Computed values

Task: estimate the optB88-vdW//r2SCAN+rVV10 result for the reaction HfCl4 → HfCl3* + Cl* at a full inhibitor layer of (dimethylamino)trimethylsilane (bound by SiMe3(NMe2) → SiC3H9* + C2H6N*; 0.8 per nm²) on bare a-HfO₂ (surface cell area 1.19 nm²) (remark: not checked against measurements; from a constrained structure, not a true saddle; one patch of a glass that a learned potential made).
Answer: saddle-point energy relative to the isolated reactants -2.82 eV, ETS − EIS, with the adsorbed state as initial state (IS) 0.08 eV and change in transition-state energy due to the inhibitor (inhibited − uninhibited, most favorable site on each) 0.57 eV

Task: estimate the r2SCAN with semicore states result for an O atom (bonded to 2 In, 1 Ga and 1 Zn at 1.83 to 2.32 Å) in amorphous In-Ga-Zn-O (In:Ga:Zn = 1:3:2) (pristine structure from quench run 3) (remark: such values missed their lab check; a learned potential made the glass; the sign means little, as η is near 1).
Answer: ¹⁷O C_Q 3.72 MHz

Task: estimate the r2SCAN+rVV10//rev-vdW-DF2 result for MoH(CO)₂* dissociation to Mo(CO)₂* + H* at the (110) surface of molybdenum (remark: this method puts whole depositions too far uphill).
Answer: ΔE of reaction with adsorbates at infinite separation 0.03 eV

Q: What does DFT-HSE06 give for Fᵢ diffusion in quartz (SiO₂) (P3₂21) (path: the lowest for long-range travel along one line, charge -1) (remark: a rival form or path lies close; not checked against measurements)?
A: The activation volume for migration (positive when the barrier increases with pressure) is -10.5 Å³, the dE_m/dε for in-plane biaxial strain, (001) plane (ε > 0 in tension) is 67 meV/%, the lower limit over orientations of the slope of hopping barrier versus tensile strain, uniaxial loading along [100] is 27 meV/% and the maximum strain derivative of the migration barrier over orientations, uniaxial stress along [100] (tensile strain positive) is 35 meV/%.

Task: estimate the r2SCAN+rVV10 result for the reaction WF6 → WF5* + F* at a full inhibitor layer of acetic acid (bound by AcOH + OH* → C2H3O2* + H2O; 5.4 per nm²), less one molecule per cell, on amorphous Al2O3 with 7.2 OH per nm² (1.11 nm² cell) (remark: not checked against measurements; a product has no bond to the surface, and might desorb; a surface atom is drawn up, over an unknown barrier; one patch of a glass that a learned potential made; the reference layer relaxed to a lower form; the slab has a lower form).
Answer: E(adsorbed products) − E(separated reactants) -0.19 eV

Q: What does ωB97M-V/SMD//B3LYP-D4 give for the reaction in which HF₂⁻, accompanied by NH₄⁺, splits the Si–N bond of the silicon nitride model fragment Si(NH₂)₃-NH₂ in an aqueous medium (microsolvated by 3 additional H2O, c(preassociated etchant) = 1 mol/L, associative path) (remark: this method missed its lab check)?
A: The relative free energy of the product complex (PC) at 25 °C, with the sum of the isolated reactants set to zero is -83.5 kJ/mol.

Task: estimate the HSE06 on r2SCAN geometries result for an In atom (bonded to 6 O; 3.60 Å from the defect) at interstitial H (charge -1; as H on metal; nearest metals Zn at 1.7 Å, In at 2.0 Å, Zn at 2.7 Å, In at 2.8 Å and In at 3.2 Å) in amorphous In-Zn mixed oxide with a molar In-to-Zn ratio of 2:1 (remark: such values missed their lab check, which had only other elements; a learned potential made the glass; usually not the lowest form at this charge).
Answer: ¹¹⁵In quadrupole coupling C_Q (eQV_zz/h) -176 MHz

Q: What does DFT (LDA) give for a stack of α-In2Se3 (fourfold side down), α-In2Se3 (fourfold side down) and α-In2Se3 (fourfold side up) (bottom to top) in AbBcA BaAcB AcBbA stacking (site letters run upward through the stack, cations lowercase and anions uppercase) (remark: not checked against measurements)?
A: The lattice parameter fixed to that of the isolated monolayer is 3.982 Å.

Q: What does DFT-HSE06 give for an aluminum self-interstitial (Alᵢ) in AlN (charge +2, spin 1/2, about C3v symmetry, nucleus: N with 4 Al at 1.87 to 1.89 Å, 5.7 Å from the atom with the most spin, mean of 3 alike) (remark: this charge is never the stable one; rough, as it's sensitive to the k-mesh)?
A: The isotropic part of the nitrogen-14 hyperfine tensor is 4.00 MHz and the b(¹⁴N) in A∥ = a + 2b is 0.27 MHz.

Q: What does harmonic transition-state theory on RPBE//rev-vdW-DF2 give for the reaction CH3CCCCH2* → CH2CCCCH2* + H* on Ru/Si-terminated CsCl-type RuSi(110)?
A: The decadic logarithm of the forward rate coefficient in s⁻¹ at 200 °C is 4.0, the decadic logarithm of the forward rate coefficient in s⁻¹ at 300 °C is 5.5, the decadic logarithm of the forward rate coefficient in s⁻¹ at 400 °C is 6.6 and the lg(k_rev/s⁻¹) at 300 °C, site-normalised, unit coverages is 8.3.

Task: estimate the RPBE//r2SCAN+rVV10 result for the reaction F(g) → F(surface) on initially clean InP(110) after adsorption of 10.9 F atoms per nm² (1.47 nm² supercell) (remark: r2SCAN+rVV10 missed its lab check on metals; a rebuilt layer, which a real surface needn't reach).
Answer: average ΔE of reaction over the coverage range from zero to the present coverage -3.98 eV

Task: estimate the r2SCAN + a Boltzmann size-effect model result for MoP (P6̄m2) (single-crystalline, (101̄1) top surface, in-plane current with I ⟂ [1̄21̄0], specularity parameter p = 0 at all surfaces) (remark: not checked against measurements; its bulk resistivity comes from a calculation that missed its lab check).
Answer: 295 K resistivity of a 5 nm-thick film 22.7 μΩ-cm, 295 K resistivity of a 10 nm-thick film 16.6 μΩ-cm and 295 K resistivity of a 20 nm-thick film 13.4 μΩ-cm

Q: What does rev-vdW-DF2 give for Si-terminated IrSi(011) slab (axes b < a < c) carrying adsorbed CH₃CH₂C?
A: The net QTAIM charge on the adsorbate is -0.09 e, the change in work function due to adsorption of one adsorbate per 1.57 nm² is -0.46 eV and the highest-frequency harmonic mode of the adsorbate is 3025 cm⁻¹.

Q: What does DFT-PBEsol give for tetragonal P42/nmc ZrO₂ with Sr substituting 3.12% of the cation sites and charge-compensating vacancies on 1.56% of the O sites (film constrained in plane to the (001) net of the polar phase, biaxially strained by +1%, own lowest-energy orientation, alloy modeled by one Zr₃₁SrO₆₃ SQS) (remark: not checked against measurements; the tetragonal cell is distorted, and is tetragonal only on average)?
A: The shortest axis of the pseudocubic unit cell is 5.073 Å, the pseudocubic lattice parameter bpc, with apc ≤ bpc ≤ cpc is 5.106 Å and the longest pseudocubic lattice parameter is 5.319 Å.

Task: estimate the transition-state theory with Eckart tunneling on PW6B95-D3(BJ)//ωB97X-D3(BJ) result for the gas-phase oxygen transfer MoOCl4 + CO → MoCl4 + CO2 (remark: the same calculation in ωB97M-V missed its lab check on rates; needs a change of spin, so may be far slower; a far lower saddle may exist).
Answer: log10 of the high-pressure-limit rate constant (cm³ molecule⁻¹ s⁻¹) for the singlet pathway at 100 °C -34.3, log10 of the high-pressure-limit rate constant (cm³ molecule⁻¹ s⁻¹) for the singlet pathway at 200 °C -30.0, log10 of the high-pressure-limit rate constant (cm³ molecule⁻¹ s⁻¹) for the singlet pathway at 300 °C -27.1 and log10 of the high-pressure-limit rate constant (cm³ molecule⁻¹ s⁻¹) for the singlet pathway at 400 °C -25.0

Q: What does r2SCAN+rVV10 give for a Pca2_1 ZrO₂ (100) slab in vacuum (6 cation layers) (c as polar axis, both surfaces N-substituted, each with 1 × 2 N replacing 1 × 3 O per 26 Å²) (remark: not checked against measurements)?
A: The mean bond length of nitrogen with 4 cation neighbours on the face of higher vacuum level E_vac is 2.14 Å, the avg. N Bader charge (bound to 4 cations, higher-E_vac face) is -1.66 e, the mean bond length of oxygen with 2 cation neighbours on the face of higher vacuum level E_vac is 2.03 Å, the avg. O Bader charge (bound to 2 cations, higher-E_vac face) is -1.31 e, the mean bond length of oxygen with 4 cation neighbours on the face of higher vacuum level E_vac is 2.24 Å and the avg. O Bader charge (bound to 4 cations, higher-E_vac face) is -1.38 e.

Task: estimate the transition-state theory on r2SCAN+rVV10 result for butyltrihydroxysilane adsorbed on bare Ru(0001) slab (1.01 nm² supercell, gas pressure 10 Pa).
Answer: base-10 logarithm of the equilibrium fractional coverage of the intact adsorbate at 250 °C, without reactions 0.0

Task: estimate the DFT-r2SCAN result for an interstitial tantalum atom (Taᵢ) in 4H-SiC (at the global minimum of its migration energy profile) (remark: a rival form or path lies close; the supercell may bias an open shell's anisotropy; not checked against measurements).
Answer: algebraically smallest eigenvalue of Pij, the elastic dipole tensor, in the 0 charge state (positive if the crystal expands) 24.3 eV, second-largest principal component of the elastic dipole tensor for charge state 0 (positive if the defect expands the lattice) 27.8 eV and largest principal value of the elastic dipole tensor in charge state 0 (positive for lattice expansion) 30.0 eV

Task: estimate the HSE06 on r2SCAN+rVV10 geometries result for a free-standing (101) slab of tetragonal (P42/nmc) Hf₀.₅Zr₀.₅O₂ with 2 cation layers (3.6 x 3.6 x 5.2 Å reference cell for hkl, interleaved Hf and Zr planes, top and bottom surfaces each with 4 H₂O adsorbed per 45 Å² cell) (remark: the same calculation in r2SCAN+rVV10 missed its lab check).
Answer: specific surface energy (mean of both faces, relative to the crystal and free H2O at 0 K) -0.22 J/m^2 and ΔE per adsorbed H₂O with respect to the clean film (negative when adsorption is favored) -0.942 eV

Q: What does r2SCAN molecular dynamics give for a recoiling Si atom in Si (Fd-3m) (bonded to 4 Si, 144-atom cell at 0 K, kicked about 3° off [-1-1-1], 69° from pointing at a bonded neighbour, on a line that passes 2.0 Å from the Si atom 4.0 Å ahead, one trajectory after a recoil of 10.9 eV)?
A: The potential energy increase ΔU with respect to the ideal lattice after 3.92 fs is 0.57 eV, the potential energy increase ΔU with respect to the ideal lattice after 5.26 fs is 0.91 eV, the potential energy increase ΔU with respect to the ideal lattice after 8 fs is 1.61 eV, the potential energy increase ΔU with respect to the ideal lattice after 10.84 fs is 2.27 eV, the potential energy increase ΔU with respect to the ideal lattice after 16.87 fs is 3.37 eV and the potential energy increase ΔU with respect to the ideal lattice after 25.13 fs is 4.96 eV.

Task: estimate the ωB97M-V//ωB97X-D3(BJ) result for the gas-phase electron–BH₃(AsH₃) collision process yielding the BH₂(AsH₃)⁺ fragment ion, a neutral H atom and 2 free electrons (remark: not checked against measurements).
Answer: thermodynamic energy threshold E_thr at 0 K 10.54 eV

Task: estimate the DFT-r2SCAN result for an In atom (bonded to 5 O; 3.23 Å from the defect) at interstitial H (charge +1; as a hydroxyl; nearest metals Zn at 2.4 Å, Zn at 2.6 Å, Zn at 2.6 Å, In at 2.7 Å and Zn at 2.8 Å) in amorphous In-Zn mixed oxide with a molar In-to-Zn ratio of 1:2 (remark: not checked against measurements; a learned potential made the glass; without the cell's charged background, about 0.2 eV higher per unit of positive charge; with the core hole its sign may differ).
Answer: initial-state ΔBE(In 1s) vs. the In mean in the defect-free film 0.20 eV and initial-state chemical shift of the In 1s XPS binding energy from the same atom's defect-free value -0.06 eV

Q: What does DD-PBE0 on r2SCAN geometries give for one extra Li atom in a BPSG network with three B and two P to every 14 Si (εF = Eg/2, referenced to the VBM) (remark: not checked against measurements; the glass is a bond-switching model)?
A: The charge state with the lowest formation energy is 1 e.

Task: estimate the DFT-r2SCAN result for a Zn atom (bonded to 4 O at 2.01 to 2.04 Å) in amorphous In-Zn mixed oxide with a molar In-to-Zn ratio of 1:5 (pristine structure from quench run 1) (remark: such values missed their lab check; a learned potential made the glass).
Answer: zinc-67 quadrupolar coupling C_Q -14.7 MHz and ηQ 0.15

Task: estimate the r2SCAN with HSE06 band edges result for Pd on Mg's site in MgO (Fm-3m).
Answer: ZPL of the conduction-band-to-defect transition (initial charge state +1) 4.11 eV, structural relaxation energy after a defect of charge +1 captures an electron 1.47 eV, mean phonon energy of the q → q − 1 electron-capture transition with q = +1 77 meV, lower bound on the electron–phonon coupling strength (Huang–Rhys S) for electron capture at defect charge +1 19.1, classical energy barrier to non-radiative electron capture by the defect in charge state +1 1.18 eV and luminescence band width at 300 K for capture of an electron by the defect with charge +1 0.83 eV

Task: estimate the r2SCAN ΔSCF on r2SCAN+rVV10 geometries result for a Cl atom (bonded to Zr, and to Ti of the surface; Cl-Zr 2.77 Å, Cl-surface Ti 2.64 Å; one of 2 alike) of intact adsorbed ZrCl4 on clean C54 TiSi₂(001) surface (coverage = 0.64/nm2) (remark: its lab check passed, but had no case like this; the thin slab distorts; the surface is metastable, as it has a lower form; partly dissociated, with a bond stretched by over 18%).
Answer: binding energy Eb of the chlorine 2p3/2 level with respect to the Fermi energy after calibration to one experimental line 198.65 eV

Q: What does transition-state theory with Eckart tunneling on ωB97M-V//ωB97X-D3(BJ) give for the gas-phase silylation WF6 + SiHCl3 → W(SiCl3)F5 + HF (remark: not checked against measurements)?
A: The base-10 logarithm of the limiting high-pressure rate constant k∞ in cm³ molecule⁻¹ s⁻¹ at 100 °C is -47.2, the base-10 logarithm of the limiting high-pressure rate constant k∞ in cm³ molecule⁻¹ s⁻¹ at 200 °C is -40.3, the base-10 logarithm of the limiting high-pressure rate constant k∞ in cm³ molecule⁻¹ s⁻¹ at 300 °C is -35.8 and the base-10 logarithm of the limiting high-pressure rate constant k∞ in cm³ molecule⁻¹ s⁻¹ at 400 °C is -32.5.

Q: What does ωB97X-D3(BJ) give for the gas-phase silylation Ir(MeCp)(cod) + SiH4 → Ir(SiH3)(cod) + MeCpH (MeCpH: 1-methylcyclopentadiene, cod: 1,5-cyclooctadiene)?
A: The relative entropy ΔS of the singlet TS in step 2 of 2 at 298 K and 1 bar (separated reactants as zero) is -156.2 J/(mol K) and the zero-point correction to the barrier measured from the separated reactants for step 2 of 2 on the singlet pathway is 3.2 kJ/mol.

Task: estimate the rev-vdW-DF2 result for solid Sr(C5Me5)2(C4H10O) (C4H10O has SMILES CCOCC) (molecular crystal, space group P212121, 4 formula units per primitive cell, an ordered model of a disordered crystal).
Answer: ρ_calc 1.235 g/cc, minimum lattice parameter, min(a, b, c) 8.352 Å, intermediate unit cell dimension 15.103 Å and largest unit cell dimension 18.425 Å

Task: estimate the r2SCAN+rVV10//rev-vdW-DF2 result for the reaction Co(acac)2(g) + SiHCl3(g) → CoSi(s) + 2/3 CH2CCHCCH(g) + 4/3 C2H4(g) + 4 CO(g) + 2 H2(g) + 3 HCl(g) (acac: acetylacetonate) (remark: this method missed its lab check, putting depositions too far uphill).
Answer: E_elec(products) − E_elec(reactants) 11.62 eV, free energy of reaction, ΔGr, at 200 °C and a partial pressure of 1 bar for each gas 4.11 eV, free energy of reaction, ΔGr, at 300 °C and a partial pressure of 1 bar for each gas 2.77 eV and free energy of reaction, ΔGr, at 400 °C and a partial pressure of 1 bar for each gas 1.44 eV

Q: What does LAK on r2SCAN geometries give for an O atom (bonded to 1 In and 2 Zn; 3.61 Å from the defect) at interstitial H (charge -1; as a hydroxyl; nearest metals Zn at 2.4 Å, Zn at 2.4 Å, Zn at 2.5 Å, In at 2.8 Å and In at 2.9 Å) in amorphous In-Ga-Zn-O (In:Ga:Zn = 3:1:2) (remark: such values missed their lab check; a learned potential made the glass; metals trap two of the electrons, and in HSE06 such forms are almost never as stable as charge +1)?
A: The ¹⁷O C_Q is 2.48 MHz.

Q: What does transition-state theory on rev-vdW-DF2//r2SCAN+rVV10 give for (cyclopentadienyl)tris(dimethylamido)hafnium adsorbed on a full inhibitor layer of pyridine (bound by pyridine → C5H4N* + ½ H2; 4.7 per nm²), less one molecule per cell, on bare Cu(111) slab (surface cell area 1.48 nm²) (remark: not checked against measurements; with estimated vibrations)?
A: The log10 of the first-order rate constant for molecular desorption in s⁻¹ at 150 °C is 11.8.